crystal & space group & case & functional & remark & average electron effective mass [m_e] \\
\hline
TlInS$_{2}$ & I222 & - & mBJ & - & 0.50 \\
GaTeCl & Pnnm & - & PBE+D3(BJ) & doubtful & 0.26 \\
In2AlPAs2 & P3m1 & - & PBE & - & 0.03 \\
CdCl2 & R-3m & sheet, 5 layers & r2SCAN+D3(BJ) & - & 0.38 \\
CdTeMoO$_{6}$ & P$\bar{4}$2$_{1}$m & atomically thin sheet, 2 layers & r²SCAN & - & 1.13 \\
Mg2Zn2Si4P3N5 & P1 & - & PBE & - & 0.61 \\
Rb2N2O3SeS2 & Pm & - & AM05 & - & 1.25 \\
Na$_{2}$TaNbS$_{6}$ & R3 & - & LAK & - & 0.55 \\
SnGeSe4 & - & sheet & PW91 & doubtful: the gap is so narrow that the bands may be inverted & 0.36 \\
In2AlGaO6 & R3 & - & PBE & - & 0.23 \\
ordered BeTe$_{0.5}$Se$_{0.5}$ & P$\bar{4}$m2 & - & PBE+D3(BJ) & - & 0.33 \\
ReS₃TeV & Pmn2₁ & - & PBE+D3(BJ) & doubtful: the gap is so narrow that the bands may be inverted & 0.51 \\
beta-MgCl$_{2}$ & - & atomically thin sheet, 1 layer & rev-vdW-DF2 & - & 0.42 \\
Sn3S2Se4 & R3 & - & LDA & - & 0.27 \\
YLaGe2O7 & C2 & - & PBE & - & 0.46 \\
MgGe$_{2}$O$_{5}$ & Cmcm & - & PBE+D3(BJ) & - & 0.29 \\